Simulation summary

compound & symmetry & method & Co 3d orbital occupancy per atom & centroid of the occupied Co 3d PDOS (E_F = 0) [eV] & Pd 4d orbital occupancy per atom & centroid of the occupied Pd 4d PDOS (E_F = 0) [eV] \\
\hline
Pd2Co & Immm & DFT (r2SCAN) & 7.6 & -2.77 & 9.3 & -3.01 \\